| Formula | Symmetry | Functional | Result |
|---|---|---|---|
| Ba3Sc2Bi4 | C2/m | r2SCAN+rVV10 | hole eff. mass (5° from [10−1]) 0.57 m_e; b-axis hole effective mass 0.98 m_e; hole eff. mass (20° from [101]) 1.5 m_e |
| RbHoTe2 | R-3m | r2SCAN+rVV10 | hole eff. mass (ab plane) 0.37 m_e; hole effective mass along the c axis 2.6 m_e |
| Cs6AuBr2Cl3 | C2/m | r2SCAN+rVV10 | b-axis hole effective mass 2.1 m_e; hole eff. mass (2° from c) 26 m_e |
| Ac2Te2S | Cmc21 | r2SCAN+rVV10 | hole effective mass along the c axis 1.0 m_e; hole eff. mass (a direction) 1.3 m_e; b-axis hole effective mass 7.6 m_e |